DFT results

According to MACE-MPA-0 (machine-learned potential), NbCo3 in Pm-3m, #221 (same cell size and shape as NbRu3) (remark: without LO-TO splitting) has a highest phonon wavenumber at q = 0 (without LO–TO splitting) of 114 cm-1.